Simulation summary

Compound & Space group & System & Theory & Remark & Computed band gap [eV] & measured \\
\hline
SnSiGe$_{2}$ & #160 & (0001)-plane biaxial strain: -1.5% & rev-vdW-DF2 & - & 0.00 & - \\
Mg2Nb2IBr7 & Cm & - & HSE06+D3(BJ) & doubtful & 0.44 & - \\
WSTe & #164 & (0001)-plane biaxial strain: +2.4% & LDA+SOC & doubtful: the gap is so narrow that the bands may be crossed or inverted & 0.09 & - \\
Ag$_{3}$SO$_{4}$F & #215 & - & HSE03+SOC & - & 2.33 & - \\
InGaNBi & #31 & - & r2SCAN+SOC & - & 0.00 & - \\
CrRu$_{3}$ & #221 & - & GW (G0W0 from PBEsol) & - & 0.00 & - \\
NaLuS2 & R-3m & - & DD-RSH-CAM & - & 4.03 & - \\
RbNa$_{2}$BN$_{2}$ & #139 & - & rev-vdW-DF2 & - & 2.03 & - \\
Zn$_{2}$SnGeAs$_{4}$ & #82 & - & PBEsol0 & - & 1.58 & - \\
Tl$_{2}$CdZnF$_{6}$ & #225 & keeping the Cs$_{2}$CdZnF$_{6}$ lattice & GW (G0W0 from PBE) & - & 6.31 & - \\
InGa$_{3}$PAs$_{3}$ & #160 & - & HSE06 hybrid DFT & - & 0.88 & - \\
ScAl$_{5}$N$_{6}$ & #115 & (110)-plane biaxial strain: +0.8% & DD-RSH-CAM & - & 4.60 & - \\
rock-salt PbTe & Fm-3m & - & DSH & - & 0.99 & band gap 0.3 eV (298 K) \\
In$_{5}$GaP$_{4}$Sb$_{2}$ & #21 & uniaxially strained by -0.5% along [010] & B1WC & - & 0.63 & - \\
Mg5CdO6 & P2/m & - & HSE06 hybrid DFT & - & 4.53 & - \\
Ca$_{2}$CdH$_{6}$ & #225 & - & evGW0@r2SCAN & - & 2.27 & - \\
AgInTe$_{2}$O$_{8}$ & #12 & (001)-plane biaxial strain: -1.5% & HSE06 hybrid DFT & - & 1.99 & - \\
GaAlTe3 & R32 & - & r2SCAN meta-GGA & - & 0.00 & - \\
W$_{3}$Ta & #166 & - & GGA-PBEsol & - & 0.00 & - \\
Hf$_{2}$N$_{2}$Se & #164 & - & HSE06 hybrid DFT & - & 1.45 & - \\
LuAlNb$_{2}$O$_{8}$ & #8 & - & MS0 & - & 3.62 & - \\
HfRuNiZn & #47 & - & rSCAN & - & 0.00 & - \\
rocksalt GaN & #225 & under biaxial strain of +4.5% in the (110) plane, other dimensions fixed & GGA-PBEsol & - & 0.00 & unstrained GaN (hexagonal, P63mc): band gap 3.4 eV \\
Li3SeO4F & P-43m & - & MS2 & - & 4.81 & - \\